{"compound": "hexagonal Ac3ZrAs5", "space_group": "P6_3/m, no. 176", "method": "r²SCAN", "calculated band gap [eV]": 0.00}
{"compound": "orthorhombic Cu2PtS6", "space_group": "Pnnm, no. 58", "method": "HSE06", "calculated band gap [eV]": 0.15}
{"compound": "tetragonal lanthanum antimonide", "space_group": "P4/mmm, no. 123", "method": "HSE06", "calculated band gap [eV]": 0.00, "experiment": "LaSb (NaCl type, Fm-3m): band gap = 0 eV (a metal, no gap)"}
{"compound": "rhombohedral Nb2Ni3Al", "space_group": "R-3m, no. 166", "method": "r²SCAN", "calculated band gap [eV]": 0.00}